First-principles data

1. cubic lanthanum dihydride: DFT-PBEsol total EPC strength λ 0.194, electron mean free path at room temperature 10.77 nm
2. Ta$_2$GeSi$_3$ (space group Amm2, orthorhombic): DFT (r2SCAN) total EPC strength λ 0.294, electron mean free path at room temperature 13.57 nm
3. Ca$_2$PtP (calcium platinum phosphide) (space group Amm2, orthorhombic): DFT (r2SCAN) total EPC strength λ 0.664, electron mean free path at room temperature 3.066 nm
4. Ca-Al-La-Ga compound CaAlLaGa (space group F$\bar{4}$3m, cubic), on the lattice of CaMgLaGa: DFT (r2SCAN) total EPC strength λ 0.687, electron mean free path at room temperature 3.923 nm
5. Nb-Rh compound NbRh (space group P2$_1$/m, monoclinic): DFT (r2SCAN) total EPC strength λ 0.655, electron mean free path at room temperature 5.034 nm
6. La-Y-Ga compound LaYGa$_2$ (space group Amm2, orthorhombic): DFT (r2SCAN) total EPC strength λ 0.398, electron mean free path at room temperature 3.628 nm
7. LaZnCu4 (space group F-43m), on the lattice of LaAuCu4: DFT-PBEsol total EPC strength λ 0.482, electron mean free path at room temperature 4.118 nm
8. TiNbB$_4$ (titanium niobium boride) (space group Pmma, orthorhombic), 2 + 2 superlattice: DFT-PBEsol total EPC strength λ 0.351, electron mean free path at room temperature 12.44 nm
9. Ti$_6$C (titanium carbide) (space group Cmmm, orthorhombic), on the lattice of Ti6O: DFT (r2SCAN) total EPC strength λ 0.395, electron mean free path at room temperature 3.016 nm
10. Hf2CN (space group Pmma): DFT-PBEsol total EPC strength λ 0.734, electron mean free path at room temperature 4.684 nm
11. Ta-Mo compound TaMo (space group Cmme, orthorhombic): DFT-PBEsol total EPC strength λ 0.365, electron mean free path at room temperature 10.97 nm
12. TaZrCN (space group Pmm2): DFT (r2SCAN) total EPC strength λ 0.400, electron mean free path at room temperature 8.473 nm
13. Zr-Ni-Cu compound ZrNiCu$_4$ (space group F$\bar{4}$3m, cubic), on the lattice of ZrAuCu4: DFT-PBEsol total EPC strength λ 0.176, electron mean free path at room temperature 9.704 nm
14. Ru-Ni-Al compound Ru$_3$NiAl$_4$ (space group Pmmm, orthorhombic): DFT-PBEsol total EPC strength λ 0.263, electron mean free path at room temperature 11.58 nm
15. rock-salt NbC (space group Fm-3m), +2% biaxial strain in the (110) plane: DFT-PBEsol total EPC strength λ 0.920, electron mean free path at room temperature 3.429 nm; vs experiment: unstrained NbC (Fm-3m): electron–phonon coupling constant 0.72
16. TiMo (space group Fd-3m): DFT-PBEsol total EPC strength λ 1.038, electron mean free path at room temperature 1.979 nm
17. Ag-Al compound AgAl$_3$ (space group P2$_1$/m, monoclinic): DFT-PBEsol total EPC strength λ 0.402, electron mean free path at room temperature 13.63 nm
18. Ti3Ga (space group Pm-3n): DFT (r2SCAN) total EPC strength λ 0.687, electron mean free path at room temperature 1.894 nm
19. Ti-Ta-Mo compound TiTaMo$_6$ (space group Amm2, orthorhombic): DFT (r2SCAN) total EPC strength λ 0.282, electron mean free path at room temperature 14.24 nm
20. TaNb2Mo (space group Immm), on the lattice of HfNb2Mo: DFT-PBEsol total EPC strength λ 0.691, electron mean free path at room temperature 5.499 nm
21. Cu-In compound CuIn$_2$ (space group Fm$\bar{3}$m, cubic): DFT-PBEsol total EPC strength λ 0.310, electron mean free path at room temperature 19.87 nm
22. WIrGe (space group F-43m): DFT (r2SCAN) total EPC strength λ 0.750, electron mean free path at room temperature 2.886 nm
23. PtAl7 (space group Fm-3m): DFT (r2SCAN) total EPC strength λ 0.496, electron mean free path at room temperature 8.968 nm
24. La$_3$YO (lanthanum yttrium oxide) (space group Pm$\bar{3}$m, cubic), on the lattice of La3InO: DFT-PBEsol total EPC strength λ 0.795, electron mean free path at room temperature 5.165 nm
25. Ag (space group Fm-3m): DFT-PBEsol total EPC strength λ 0.123, electron mean free path at room temperature 52.97 nm; vs experiment: electron–phonon coupling constant 0.13 (recommended thermodynamic lambda)
26. Ba-Sr-Mg compound BaSrMg (space group F$\bar{4}$3m, cubic), on the lattice of BaSrIn: DFT (r2SCAN) (remark: doubtful: two programs disagree under PBEsol) total EPC strength λ 0.690
27. NbVB$_4$ (niobium vanadium boride) (space group Pmmm, orthorhombic), 1 + 1 superlattice: DFT-PBEsol total EPC strength λ 0.667, electron mean free path at room temperature 6.096 nm
28. Zr-Ag-In-Al compound ZrAgInAl (space group Pmmm, orthorhombic): DFT (r2SCAN) total EPC strength λ 0.219, electron mean free path at room temperature 14.00 nm
29. MoIrGe (molybdenum iridium germanide) (space group F$\bar{4}$3m, cubic), on the lattice of TiIrGe: DFT (r2SCAN) total EPC strength λ 0.604, electron mean free path at room temperature 3.258 nm
30. V3Co (space group Pm-3n): DFT-PBEsol total EPC strength λ 0.294, electron mean free path at room temperature 5.162 nm
31. Ti-Ta-Sn compound Ti$_2$TaSn (space group Fm$\bar{3}$m, cubic): DFT (r2SCAN) total EPC strength λ 0.421, electron mean free path at room temperature 3.515 nm
32. Mo (space group Im-3m), +0.5% uniaxial strain along [110]: DFT (r2SCAN) total EPC strength λ 0.420, electron mean free path at room temperature 13.21 nm; vs experiment: unstrained Mo (bcc, Im-3m): electron–phonon coupling constant 0.41